Simulation summary

gas-phase reaction Al(C2H5)2(EtCp) → AlH(C2H5)(EtCp) + C2H4 by ωB97M-V//PBE0-D3(BJ) (remark: this method missed its lab check on main-group barriers) => activation enthalpy at 298 K (one step) 165.4 kJ/mol
reaction Ru(cymene)* + O* → Ru(cyclo[C(C(CH3)2)CHCHC(CH3)CHCH])* + OH* on Ru(10-11), cymene: p-cymene by rev-vdW-DF2 (remark: this method puts whole depositions too far uphill) => reaction energy (each species adsorbed separately) -0.10 eV